Simulation summary

Formula & Symmetry & Functional & Remark & Result \\
\hline
TiIrP & P-62m & PBEsol & - & density 10.94 g/cm³; mean distance to the nearest neighbour 2.412 Å; lattice constant a 6.194 Å; lattice constant c 3.715 Å; mean distance from the Ti site to its 15 nearest neighbours 2.879 Å \\
Rb3K3Hg3Te2Se & Imm2 & r2SCAN & - & density 4.994 g/cm³; mean distance to the nearest neighbour 3.528 Å; lattice constant a 5.879 Å; lattice constant b 17.68 Å; lattice constant c 8.378 Å; mean distance from Te to its 8 nearest neighbours 3.675 Å \\
BiS2 (bismuth disulfide) & P21 & r2SCAN+D3(BJ) & - & density 6.312 g/cm³; mean distance to the nearest neighbour 2.419 Å; lattice constant a 4.028 Å; lattice constant b 10.15 Å; lattice constant c 7.311 Å; β of the conventional cell 106.0 ° \\
V4WC4 & I4/m & r2SCAN & - & density 8.056 g/cm³; mean distance to the nearest neighbour 1.993 Å; lattice constant a 6.577 Å; lattice constant c 4.151 Å; mean distance from the W site to its 4 nearest neighbours 2.102 Å \\
In3AlBi4 & P-43m & r2SCAN & - & density 6.793 g/cm³; mean distance to the nearest neighbour 2.835 Å; lattice constant a 6.658 Å; mean distance from the Bi site to its 4 nearest neighbours 2.884 Å \\
CaScGe2 & Amm2 & r2SCAN & - & density 4.430 g/cm³; mean distance to the nearest neighbour 2.736 Å; lattice constant a 3.850 Å; lattice constant b 4.253 Å; lattice constant c 10.54 Å; mean distance from the Ca site to its 7 nearest neighbours 3.010 Å \\
Al7P5Sb2 & R3m & r2SCAN & - & density 3.046 g/cm³; mean distance to the nearest neighbour 2.408 Å; lattice constant a 4.008 Å; lattice constant c 69.05 Å; mean distance from the Al site to its 4 nearest neighbours 2.462 Å \\
In4GaAl3As8 & P-4m2 & r2SCAN & - & density 4.923 g/cm³; mean distance to the nearest neighbour 2.515 Å; lattice constant a 4.159 Å; lattice constant c 23.58 Å; mean distance from the As site to its 4 nearest neighbours 2.551 Å \\
CaPb3F8 & Pm-3m & r2SCAN & - & density 6.907 g/cm³; mean distance to the nearest neighbour 2.448 Å; lattice constant a 5.805 Å; mean distance from Ca to its 8 nearest neighbours 2.415 Å; mean distance from Pb to its 8 nearest neighbours 2.548 Å \\
Cd2Zn2SeTe3 & P3m1 & r2SCAN & - & density 5.596 g/cm³; mean distance to the nearest neighbour 2.651 Å; lattice constant a 4.385 Å; lattice constant c 14.57 Å; mean distance from the Zn site to its 4 nearest neighbours 2.624 Å \\
InAl3Sb2As2 & Cm & r2SCAN & - & density 4.469 g/cm³; mean distance to the nearest neighbour 2.556 Å; lattice constant a 14.19 Å; lattice constant b 4.252 Å; lattice constant c 7.367 Å; β of the conventional cell 99.95 ° \\
LiInO2 (lithium indium oxide) & I-42d & r2SCAN & - & density 4.971 g/cm³; mean distance to the nearest neighbour 2.013 Å; lattice constant a 4.599 Å; mean distance from Li to its 4 nearest neighbours 1.996 Å \\
Ag2In & Pmmn & PBEsol & - & density 9.912 g/cm³; mean distance to the nearest neighbour 2.819 Å; lattice constant a 2.971 Å; lattice constant b 4.680 Å; lattice constant c 7.967 Å; mean distance from the Ag site to its first shell of neighbours 3.000 Å \\
ZrCuAg2 & I4/mmm & r2SCAN & - & density 8.980 g/cm³; mean distance to the nearest neighbour 2.866 Å; lattice constant a 4.177 Å; lattice constant c 7.853 Å; mean distance from the Cu site to its 12 nearest neighbours 2.896 Å \\
Y3Au3Ag3AlGa2 & Imm2 & r2SCAN & - & density 9.525 g/cm³; mean distance to the nearest neighbour 2.862 Å; lattice constant a 4.775 Å; lattice constant b 14.32 Å; lattice constant c 6.872 Å; mean distance from Al to its 8 nearest neighbours 2.832 Å \\
TiHfNi & Fmmm & r2SCAN & - & density 9.751 g/cm³; mean distance to the nearest neighbour 2.607 Å; lattice constant a 5.049 Å; lattice constant b 8.490 Å; lattice constant c 9.059 Å; mean distance from the Hf site to its 15 nearest neighbours 3.029 Å \\
PdAu3 & I4/mmm & r2SCAN & - & density 17.21 g/cm³; mean distance to the nearest neighbour 2.859 Å; lattice constant a 4.119 Å; lattice constant c 7.930 Å; shortest distance from Au to another atom 2.859 Å \\
InAl4N3As2 & R3m & r2SCAN & - & density 4.349 g/cm³; mean distance to the nearest neighbour 2.018 Å; lattice constant a 3.523 Å; lattice constant c 44.18 Å; mean distance from the Al site to its first shell of neighbours 2.025 Å \\
MgCdSnSeS2 & Cm & HSE06 & - & density 5.052 g/cm³; mean distance to the nearest neighbour 2.709 Å; lattice constant a 20.65 Å; lattice constant b 3.934 Å; lattice constant c 6.832 Å; β of the conventional cell 109.3 ° \\
LaTaSe4 & Cmc21 & r2SCAN & - & density 6.603 g/cm³; mean distance to the nearest neighbour 2.591 Å; lattice constant a 5.036 Å; lattice constant b 17.82 Å; lattice constant c 7.128 Å; mean distance from the Se site to its first shell of neighbours 2.569 Å \\
BaIn2H2 & P-3m1 & PBEsol & doubtful & density 6.098 g/cm³; mean distance to the nearest neighbour 2.081 Å; mean distance from the In site to its first shell of neighbours 1.892 Å \\
Ba2ScO4 & I4/mmm & r2SCAN & - & density 5.510 g/cm³; mean distance to the nearest neighbour 2.254 Å; lattice constant a 4.162 Å; lattice constant c 13.35 Å; mean distance from the Sc site to its 6 nearest neighbours 2.097 Å \\
IrRu7 & Fm-3m & r2SCAN & - & density 13.71 g/cm³; mean distance to the nearest neighbour 2.681 Å; lattice constant a 7.582 Å; mean distance from the Ru site to its 12 nearest neighbours 2.681 Å \\
Sr2Mg3CdIn2Sn2 & C2 & PBEsol & - & density 5.079 g/cm³; mean distance to the nearest neighbour 2.983 Å; lattice constant a 6.573 Å; lattice constant b 12.54 Å; lattice constant c 6.566 Å; β of the conventional cell 90.03 ° \\
NaLi2Sb & Amm2 & PBEsol & - & density 2.204 g/cm³; mean distance to the nearest neighbour 2.829 Å; lattice constant a 5.947 Å; lattice constant b 4.817 Å; lattice constant c 8.344 Å; mean distance from the Na site to its 2 nearest neighbours 2.974 Å \\
HfMoS4 & C2/c & r2SCAN+rVV10 & - & density 5.551 g/cm³; mean distance to the nearest neighbour 2.411 Å; lattice constant a 11.79 Å; lattice constant b 6.966 Å; lattice constant c 5.866 Å; β of the conventional cell 91.18 ° \\
MgRuCuSn & F-43m & r2SCAN & - & density 8.188 g/cm³; mean distance to the nearest neighbour 2.726 Å; lattice constant a 6.296 Å; mean distance from the Ru site to its 8 nearest neighbours 2.726 Å \\
BaHgSbH & P4/nmm & PBEsol & - & density 8.078 g/cm³; mean distance to the nearest neighbour 2.812 Å; lattice constant a 4.758 Å; lattice constant c 8.366 Å; mean distance from the Sb site to its 4 nearest neighbours 2.941 Å \\
WNi3Ga2 & P4/mmm & r2SCAN & - & density 11.27 g/cm³; mean distance to the nearest neighbour 2.511 Å; lattice constant a 2.739 Å; lattice constant c 9.805 Å; mean distance from the Ga site to its 12 nearest neighbours 2.573 Å \\
Ru2Mo3N5 & P-6m2 & PBEsol & - & density 9.286 g/cm³; mean distance to the nearest neighbour 2.091 Å; lattice constant a 2.840 Å; lattice constant c 14.34 Å; mean distance from the Ru site to its 6 nearest neighbours 2.268 Å \\
W2V3MoCr2 & I4mm & r2SCAN & - & density 10.91 g/cm³; mean distance to the nearest neighbour 2.582 Å; lattice constant a 4.267 Å; lattice constant c 12.05 Å; mean distance from Mo to its 8 nearest neighbours 2.639 Å; mean distance from V to its 8 nearest neighbours 2.608 Å \\
Mg2Cd2Sn2Se5S & Cm & HSE06 & - & density 5.589 g/cm³; mean distance to the nearest neighbour 2.784 Å; lattice constant a 21.05 Å; lattice constant b 4.023 Å; lattice constant c 6.971 Å; β of the conventional cell 109.3 ° \\